Computed values

r2SCAN+rVV10 gives the polar Pca2₁ phase of HfO2 with 6.25 cat.% Ce ((111) film with ε_xx = ε_yy = -3% in the film plane, one quasirandom Hf30Ce2O64 supercell, monodomain, index 1 for the long axis, index 3 for the polarization direction relative to fluorite) (remark: not checked against measurements) a stiffness tensor element c11 of 456 GPa, a stiffness tensor element c22 of 430 GPa, a stiffness tensor element c33 of 404 GPa, a stiffness tensor element c23 of 152 GPa, a stiffness tensor element c13 of 154 GPa and a stiffness tensor element c12 of 196 GPa.